We ran binary-encounter-Bethe (BEB) theory on Hartree-Fock orbitals with an ωB97M-V threshold on gaseous CrOF2 (name: difluorooxochromium) (remark: not checked against measurements; Hartree-Fock's electronic state may differ from DFT's) and found that its total cross section for ionization by electron impact at 100 eV is 5.69 Å², its total cross section for ionization by electron impact at 200 eV is 5.41 Å², its total cross section for ionization by electron impact at 500 eV is 3.69 Å² and its total cross section for ionization by electron impact at 1000 eV is 2.38 Å².
We ran r2SCAN+rVV10 on the band of the rock of CH3 bonded to C (mixed with the twist of CH2 bonded to C and S; C-C stretch of CH3 bonded to C; the higher in wavenumber of 2 such; 2 modes per cell) at the reacting site after the step OH* + EtSH → SEt* + H2O on hydroxylated (-111) surface of monoclinic HfO<sub>2</sub> with 2.3 terminal OH/nm² and 2.3 bridging OH/nm² (1.3 nm² cell) (remark: not checked against measurements; the product may have lower forms) and found that its IR intensity per cell with the field normal to the surface is 1.0 km/mol.
When the Cd-vacancy pair (Cd<sub>Ga</sub>–Vac<sub>N</sub>) in hexagonal gallium nitride (net spin 0 μB at charge +2 and 1 μB at charge +1) is calculated with HSE06 (remark: one charge is never the lowest (negative U); such values missed their lab check), the emission FWHM at 0 K for electron capture in charge state +2 is 0.39 eV.
When the solution-phase reaction CH<sub>3</sub>C(O)OOH + Ge(SiH<sub>3</sub>)<sub>2</sub>(OSiH<sub>3</sub>)<sub>2</sub> → CH<sub>3</sub>COOH + Ge(SiH<sub>3</sub>)(OSiH<sub>3</sub>)<sub>3</sub> (solvent: water) (undissociated molecules at 1 mol/L in pure water, no explicit solvent) is calculated with r2SCAN-D4/SMD//B3LYP-D4 (remark: checked against only a few measurements), the ΔG<sub>rxn</sub> at 25 °C is -441.3 kJ mol⁻¹.
We ran B2GP-PLYP-D3(BJ)//ωB97X-D3(BJ) on the gas-phase ion-pair formation e⁻ + Nb(NtBu)F3 → NbF3⁻ + NtBu⁺ (rearranged) + e⁻ (remark: not checked against measurements; a ground state's spin is unsure) and found that its thermochemical threshold at 0 K is 10.96 eV.
We ran PBE0-D3(BJ)//ωB97X-D3(BJ) on the gas-phase dissociative electron attachment e⁻ + W(SiMe3)F5 → WF5⁻ + SiMe3 (remark: not checked against measurements) and found that its thermochemical threshold at 0 K is -0.35 eV.
When an O vacancy near the interface of amorphous HfO2 on amorphous SiO2 (3.1 Å into the amorphous SiO2 from interface 1, at a site bonded to 2 Si) is calculated with HSE06 (remark: one site in one model; this method missed its lab check), the charge transition level above the a-HfO<sub>2</sub> VBM for -2 → -1, at the fixed geometry of the initial charge state is 4.13 eV, the E<sub>relax</sub> after vertical transition (-2 → -1) is 1.37 eV and the total mass-weighted displacement, -1/-2 is 8.0 amu^½ Å.
When the aqueous half-reaction [MoOCl(OH)2(H2O)2] + e⁻ ⇌ [MoCl(OH)4(H2O)]⁻ is calculated with r2SCAN-D4/SMD//B3LYP-D4 with no outer waters and a literature proton hydration energy (remark: the same calculation in ωB97M-V/SMD missed its lab check; the method's mean absolute error on like measurements is 0.26 V), the standard electrode potential vs SHE is -0.83 V.
When the reaction CHCHCCO* → CHCHC* + CO* on Ru(10-15) is calculated with optB88-vdW//rev-vdW-DF2 (remark: the same calculation in rev-vdW-DF2 missed its lab check), the activation energy from the adsorbed reactant is 0.58 eV.
When tricarbonyl(trimethylenemethane)ruthenium adsorbed on bare Co(0001) (0.84 nm² cell, gas at 10 Pa) is calculated with transition-state theory on optB88-vdW//r2SCAN+rVV10 (remark: not checked against measurements; the adsorbed molecule has a nearly broken bond), the log10 θ<sub>eq</sub> of the intact molecule at 250 °C, neglecting reactions is 0.0.
When an interstitial O<sub>2</sub> molecule in amorphous In-Ga-Zn oxide (In:Ga:Zn = 2:3:1) (at a site beside a void where it rests at charge 0 as a triplet O2 molecule, with O bonded to no metal, and O bonded to no metal) is calculated with HSE06 (relaxed in HSE06) (remark: a learned potential made the glass; not checked against measurements, and a related check on crystals missed; one site in one model), the (0/2−) defect level below the bottom of the conduction band is 0.80 eV, the (0/−) defect level below the bottom of the conduction band is 0.37 eV and the (−/2−) defect level below the bottom of the conduction band is 1.24 eV.
When the reaction WOCl4* + H* → WOCl3* + HCl* on W(110) is calculated with r2SCAN+rVV10//rev-vdW-DF2 (remark: the same calculation in rev-vdW-DF2 missed its lab check; the barrier may be far too high, as the path may not begin at the reactant's lowest pose; only an estimate, as no saddle converged), the activation barrier with respect to the separately adsorbed reactants is 2.20 eV.